HISS gives an O vacancy near an interface of the ZrO2/SiO2/Si(001) stack (2.3 Å into the amorphous SiO2 from interface 3, the second interface of SiO2 with ZrO2, at a site bonded to 2 Si, Fermi level at the VBM of Si, against O2 molecules) (remark: one site in one model; not converged with the cell's size; not checked against measurements) a formation energy (charge +1) of 6.78 eV. hybrid DFT (HSE06) predicts that substitutional copper (Cu_In) near the interface in an amorphous HfO2-on-In3GaZn2O8 stack, both layers amorphous (0.6 Å into the amorphous In3GaZn2O8 from interface 2, at a site bonded to 6 O, Fermi level at the VBM of amorphous In3GaZn2O8, against fcc Cu and tetragonal In) (remark: one site in one model; includes a wider rearrangement of the stack; a broken-symmetry spin state; a hybrid's energy for a metal is a doubtful reference; not checked against measurements) has a formation energy (charge +2) of 1.61 eV. DFT (r2SCAN) predicts that interstitial O near the interfaces of Hf0.5Zr0.5O2 over SiO2 on Si(001) (0.7 Å into the amorphous SiO2 from interface 2, the first interface of SiO2 with Hf0.5Zr0.5O2, bonded to 1 Hf + 2 Zr at charge 0, bonded to 1 Hf + 2 Si at charge -2, Fermi level at the VBM of Si, against O2 molecules) (remark: one site in one model; the defect moves or rebonds away from this site; not checked against measurements) has a formation energy (charge 0) of 1.09 eV. r2SCAN+rVV10//rev-vdW-DF2 gives SiH2CH3 adsorbed on Ni/Si-terminated NiSi(111) precovered with 0.6 iPr-dad per nm² (1.54 nm² cell, iPr-dad: 1,4-diisopropyl-1,4-diazabutadiene) (remark: the same calculation in rev-vdW-DF2 missed its lab check on clean surfaces) a formation energy (against CH4(g), SiH4(g) and H2(g)) of -0.82 eV. r2SCAN+rVV10//rev-vdW-DF2 gives cyclo[C(CHCH2)CHCHCHCH] adsorbed on Ru/Si-terminated CsCl-type RuSi(110) precovered with 14.4 Si per nm² (0.97 nm² cell) (remark: the same calculation in rev-vdW-DF2 missed its lab check on clean surfaces; the surface itself rearranges; the layer rearranges into a higher form than its reference, and a lower one may exist) a formation energy (against CH4(g) and H2(g)) of 8.27 eV and a change in adsorption energy from the clean surface (positive if weaker) of 0.33 eV. hybrid DFT (HSE06) gives chlorine interstitial in a-Ga2O3 (mean over 4 sites with 2 Ga around the defect's anion, Fermi level at the conduction band minimum, against ½Cl2) (remark: a learned potential made the glass; not checked against measurements) a formation energy (charge -1) of -1.25 eV. optB88-vdW//rev-vdW-DF2 predicts that Ni(CH2CHCH2)Cp adsorbed on Si-terminated NiSi2(111) precovered with 15.6 Ni per nm² (1.15 nm² cell) (remark: the same calculation in rev-vdW-DF2 missed its lab check on clean surfaces) has a formation energy (against Ni(CH2CHCH2)Cp(g)) of -2.30 eV. r2SCAN+rVV10//rev-vdW-DF2 gives SiCl adsorbed on Si-terminated Mo3Si(110) precovered with 14.8 Si per nm² (1.35 nm² cell) (remark: the same calculation in rev-vdW-DF2 missed its lab check on clean surfaces; the layer has a lower arrangement that the search missed) a formation energy (against SiH4(g), HCl(g) and H2(g)) of -1.01 eV. RPBE//rev-vdW-DF2 gives SiH2Cl adsorbed at Co/Si-terminated CoSi(100) with 0.6 nm⁻² of pre-adsorbed iPr-dad (1.56 nm² cell, iPr-dad: 1,4-diisopropyl-1,4-diazabutadiene) (remark: the same calculation in rev-vdW-DF2 missed its lab check on clean surfaces) a formation energy (against SiH4(g), HCl(g) and H2(g)) of -1.37 eV. rev-vdW-DF2 predicts that atomic H adsorbed on Al/Ni-terminated NiAl(110) precovered with 1.2 iPr-dad per nm² (1.64 nm² cell, iPr-dad: 1,4-diisopropyl-1,4-diazabutadiene) (remark: this method missed its lab check on clean surfaces) has a formation energy (against H2(g)) of -0.30 eV. r2SCAN+rVV10//rev-vdW-DF2 predicts that SiCl2N(CH3)2 adsorbed on Si-terminated Mo5Si3(110) (remark: the same calculation in rev-vdW-DF2 missed its lab check) has a formation energy (against CH4(g), NH3(g), SiH4(g), HCl(g) and H2(g)) of -1.55 eV. optB88-vdW//rev-vdW-DF2 predicts that O adatom on Ir(111) already carrying 6.8 CN species/nm² (surface cell area 1.03 nm²) (remark: the same calculation in rev-vdW-DF2 missed its lab check on clean surfaces; the layer rearranges into a higher form than its reference, and a lower one may exist; the search may have missed a lower arrangement of the layer) has a formation energy (against H2O(g) and H2(g)) of 0.97 eV and a change in adsorption energy from the clean surface (positive if weaker) of 0.57 eV.